First-principles data

[DFT-PBE] Ti2GeO6 (C2): mixing energy relative to GeO2 and TiO2 in the P3221 structure = -0.825 meV atom⁻¹